Computed values

Task: estimate the r²SCAN+rVV10 result for C10H11NO4 in P-1.
Answer: hole effective mass along a direction 8° from [1−11] 2.8 m_0, hole effective mass along a direction 23° from [111] 5.3 m_0 and hole effective mass along a direction 16° from [10−1] 16 m_0

Q: What does r2SCAN meta-GGA give for Mg5Li2H12 in C2/m?
A: The hole effective mass along b is 0.89 m_0, the hole effective mass m_h* at 3° from the (100) normal is 1.1 m_0 and the hole effective mass m_h* at 3° from [001] is 1.8 m_0.

Task: estimate the r2SCAN meta-GGA result for CoPS in Pca2_1.
Answer: hole effective mass along [100] 0.59 m_0, hole effective mass along the c axis 0.60 m_0 and hole effective mass along b 0.64 m_0

Task: estimate the r2SCAN meta-GGA result for YRb2CsF6 in C2/m.
Answer: hole effective mass along a direction 16° from [101] 5.9 m_0, hole effective mass along b 18 m_0 and hole effective mass along a direction 16° from [10−1] 24 m_0

Q: What does r²SCAN+rVV10 give for CuPuH2Cl8 in P-1?
A: The hole effective mass along a direction 13° from [111] is 2.0 m_0, the hole effective mass along a direction 20° from [1−1−1] is 9.4 m_0 and the hole effective mass along a direction 6° from [11−1] is 24 m_0.

Q: What does r²SCAN+rVV10 give for BC9N2Br2Cl5F2 in P-1?
A: The hole effective mass along a direction 11° from [111] is 4.6 m_0, the hole effective mass along a direction 4° from [11−1] is 12 m_0 and the hole effective mass along a direction 14° from [1−10] is 36 m_0.

Q: What does r²SCAN+rVV10 give for RbK3Cu2As2 in Pm?
A: The hole effective mass along a direction 12° from [101] is 2.9 m_0, the hole effective mass along b is 3.0 m_0 and the hole effective mass along a direction 16° from [10−1] is 6.7 m_0.

Q: What does r2SCAN meta-GGA give for ZnBa2Se2F2 in P-4m2?
A: The m_h* (ab plane) is 1.0 m_0.

Q: What does r²SCAN+rVV10 give for InLiKAs2 in C2/m?
A: The hole effective mass along b is 0.11 m_0, the hole effective mass m_h* at 11° from [001] is 0.60 m_0 and the hole effective mass m_h* at 11° from the (100) normal is 7.0 m_0.

Task: estimate the r²SCAN+rVV10 result for C28H32CdN2O4P2S4 in P-1.
Answer: hole effective mass at 13 degrees from the crystallographic a direction 16 m_0 and hole effective mass at 15° from the b axis 21 m_0

Q: What does r²SCAN+rVV10 give for Rb2TeS2 in Cmc2_1?
A: The hole effective mass along [100] is 1.6 m_0, the hole effective mass along b is 1.7 m_0 and the hole effective mass along the c axis is 2.0 m_0.

Q: What does r²SCAN+rVV10 give for AmAg2Br8 in C2/m?
A: The hole effective mass m_h* at 10° from the (100) normal is 0.83 m_0, the hole effective mass m_h* at 10° from [001] is 4.6 m_0 and the hole effective mass along b is 8.9 m_0.

Task: estimate the r²SCAN+rVV10 result for TaCu2NaSe4 in P-42m.
Answer: m_h* (ab plane) 0.55 m_0

Q: What does r²SCAN+rVV10 give for (NH3OH)3PO4 in R3c?
A: The m_h* (ab plane) is 9.6 m_0 and the hole effective mass along the c axis is 5.9 m_0.

Task: estimate the r²SCAN+rVV10 result for C4H10Cl2CuN2O4 in C2/c.
Answer: hole effective mass along b 3.3 m_0, hole effective mass m_h* at 3° from the (100) normal 8.4 m_0 and hole effective mass m_h* at 3° from [001] 45 m_0

Q: What does r²SCAN+rVV10 give for Ba6Zn6ZrS14 in I4/mcm?
A: The m_h* (ab plane) is 2.1 m_0 and the hole effective mass along the c axis is 1.7 m_0.

Q: What does r²SCAN+rVV10 give for ordered CdBr1.5Cl0.5 in Pm?
A: The hole effective mass m_h* at 14° from the (001) normal is 1.1 m_0, the hole effective mass along b is 2.8 m_0 and the hole effective mass at 14 degrees from the crystallographic a direction is 3.4 m_0.

Task: estimate the r²SCAN+rVV10 result for MgCs2Cl4 in Pnma.
Answer: hole effective mass along b 1.2 m_0, hole effective mass along the c axis 18 m_0 and hole effective mass along [100] 25 m_0

Task: estimate the r2SCAN meta-GGA result for K6Si2O7 in P2_1/c.
Answer: hole effective mass m_h* at 3° from [001] 7.9 m_0 and hole effective mass along b 9.9 m_0

Task: estimate the r²SCAN+U result for NbVO4 in C2.
Answer: hole effective mass along [100] 0.81 m_0, hole effective mass along b 0.91 m_0 and out-of-plane hole effective mass (⊥ ab) 6.8 m_0

Q: What does r2SCAN meta-GGA give for BiPbO2Br in Cmcm?
A: The hole effective mass along the c axis is 0.91 m_0, the hole effective mass along [100] is 1.4 m_0 and the hole effective mass along b is 3.4 m_0.

Q: What does r²SCAN+rVV10 give for C7H18Br2N4OPdS in P-1?
A: The hole effective mass at 6° from the b axis is 11 m_0 and the hole effective mass m_h* at 3° from the (100) normal is 20 m_0.

Q: What does r²SCAN+rVV10 give for C16H17BrClNO2 in P-1?
A: The hole effective mass at 6° from the b axis is 15 m_0 and the hole effective mass along a direction 21° from [101] is 35 m_0.

Q: What does r2SCAN meta-GGA give for NaAlSe2 in C2/c?
A: The hole effective mass along [100] is 1.2 m_0, the hole effective mass along b is 1.3 m_0 and the out-of-plane hole effective mass (⊥ ab) is 48 m_0.